Calculated properties

HSE06 gives tin selenide (SnSe) (P3̄m1) a magnetic moment per atom of 0.00 Bohr magnetons per atom.
Experiment gives WTe2 (Pmn21) a Young's modulus of 149.1 GPa (monolayer). r2SCAN+rVV10 predicts that 2H-tungsten ditelluride (P6₃/mmc) has a rigidity modulus of 20 GPa and a Young's modulus of 50 GPa.
r2SCAN+rVV10 gives Ca4(O2)F6 (Cmmm) a volume of 13.1 Å3/atom.
r²SCAN predicts that indium (In) (P6₃/mmc) has a formation energy per atom of 0.00 eV atom⁻¹.
HSE06 gives Ga₂Ge₃O₉ (Cm) a computed band gap E_g of 3.70 eV.
r2SCAN's bands fitted to HSE06's (with spin-orbit coupling) predicts that BaSn₅S₆ (P2₁) (temperature: 600, bands: hse06, carriers: holes, doping: 19) has an E_g of the adopted band structure in HSE06 with spin-orbit interaction of 1.69 eV.
r2SCAN+rVV10 gives LiGe3N4 (Pbca) a density of 5.00 g/cm3, an E_compound − E_competing phases of 28 meV per atom and a cohesive energy of 4.53 eV atom⁻¹.
r²SCAN gives IrAlSi6 (R-3m) a K_0 of 101 GPa.
PBEsol gives CoNiP₄ (P2₁2₁2) a K_0 of 174 GPa.
Boltzmann equation in PET-MAD, on a structure that the potential relaxed and DFT didn't predicts that La₃BiThO₄Te (P4mm) (temperature: 300) has a coherence (tunnelling) conductivity normalised to total κ_L at 300 K (BTE, MLIP force constants) of 1.91 %, a four-phonon scattering rate normalized to the total rate for heat-carrying phonons at 300 K (BTE with MLP force constants) of 11.0 %, a MFP below which phonons contribute 50% of κ_lat at 300 K (ML potential, BTE) of 27.7 nm, a 300 K lattice thermal conductivity (LTC) along a from the Peierls–Boltzmann equation using a machine-learned potential of 9.15 W/m·K, a b-axis lattice thermal conductivity at 300 K (machine-learned interatomic potential, phonon BTE) of 9.15 W/m·K and a κ_ph ∥ c (300 K, BTE, ML potential) of 1.98 W/m·K.
r2SCAN+rVV10 predicts that BeZn₃Al₄Sb₄Te₄ (Pm) (anion: Te) has a hydrolysis energy (forming H₂Te) of -1.72 eV per H₂O.
r2SCAN+U predicts that CsRbNi2Cr3O12 (P213) has a density of 4.08 g/cm3 and an E_compound − E_competing phases of -15 meV per atom.
r2SCAN+rVV10 predicts that a ThRu₃C(221) slab (Pm3̄m) has a work function Φ of 3.97 eV.
r²SCAN gives HgNb₂O₆ (Pbcn) a density of 6.95 g/cm3, an E_compound − E_competing phases of 5 meV per atom and a cohesive energy of 5.72 eV atom⁻¹.
As measured, Fe3N (ε, P6322) has a shear modulus of 78 GPa and a Young's modulus of 203 GPa. r²SCAN predicts that triiron nitride (Fe₃N) (C222₁) has a rigidity modulus of 76 GPa and a Young's modulus of 198 GPa.
r2SCAN with the gap of HSE06, with independent particles predicts that YBi₁₅O₂₄ (Pm) has an extinction coefficient k of the film at 633 nm of 0.00 and an optical constant n of the film at a wavelength of 633 nm of 2.44.
Boltzmann equation in r2SCAN gives GaAl₄As₅ (R3m) (temperature: 300) a Tr(κ_L)/3 (r2SCAN, T = 300 K) of 44.4 W/m·K, a lattice thermal conductivity along the least conductive direction at 300 K (BTE, r2SCAN) of 28.10 W/m·K, a lattice thermal conductivity anisotropy ratio κ_max/κ_min at 300 K (BTE, r2SCAN) of 1.87, an average phonon broadening relative to mode frequency at 300 K from the BTE with the r2SCAN functional of 0.30 % and a r2SCAN BTE coherent share of κ_lat at 300 K of 0.12 %.
In experiments on VO (Fm-3m), the cohesive energy is 6.193 eV per atom (heats of formation). In experiments on VO (rock-salt, Fm-3m), the density is 5.758 g/cm³ (287 K). r²SCAN gives VO (R-3) a density of 5.40 g/cm3, an E_compound − E_competing phases of 23 meV per atom and a cohesive energy of 6.00 eV atom⁻¹.
the bands' velocities (r2SCAN, with PBEsol's spin-orbit correction) predicts that Sc₂PbC (R3̄m) (spin-orbit: if heavy) has a Drude plasma frequency from r2SCAN, SOC-corrected where applicable of 4.46 eV.
r²SCAN gives Sc₂OS (P3̄m1) (remark: the magnetic order is undecided) a largest atomic magnetic moment of 0.36 μB, a saturation magnetisation μ_0M_s of 0.14 T, a magnitude of the spin polarization at the Fermi level of 65 % and a lowest energy among non-FM spin configurations, referenced to FM of 0.0 meV per magnetic atom.
HSE06 gives Bi₂ThO₄Cl₂ (I4/mmm) a computed band gap E_g of 3.10 eV.
r2SCAN+U+rVV10 gives WMoF₆ (R3̄) a volume of 13.6 Å3/atom.
HSE06 gives TlAuGeTe₃ (P4/mcc) a computed band gap E_g of 0.81 eV.
r2SCAN+D4 predicts that the (011) surface of SeCl2 (P212121) has a surface energy of 0.13 J m⁻².
r²SCAN gives BaPb2Si3O9 (C2/c) a magnetic moment per atom of 0.00 Bohr magnetons per atom.
vdW-DF-cx predicts that Na₅Ca₂LaN₂ (Cm) has a volume of 28.9 Å3/atom.
r²SCAN predicts that the (100) surface of CaY2S4 (Fd-3m) (remark: may be polar) has a surface energy of 0.80 J m⁻².
HSE06+D3 predicts that sodium superoxide (NaO₂) (C2/c) has a magnetic moment per atom of 0.00 Bohr magnetons per atom.
strained cells' stresses (r2SCAN) gives silicon ditelluride (SiTe₂) (I4̄2d) (temperature: 900, bands: hse06, carriers: electrons, doping: 19) a longitudinal modulus used as AMSET input of 33 GPa.
HSE06+D3 predicts that Ag₂CdSiTe₄ (I4̄) has a magnetic moment per atom of 0.00 Bohr magnetons per atom.
isotropic Eliashberg theory in PBEsol predicts that Pd₄BH₂ (Cmmm) has a superconducting transition temperature from isotropic Eliashberg theory of 0.2 K.
r²SCAN gives indium antimonate (InSbO₄) (I4₁md) a volume of 12.3 Å3/atom.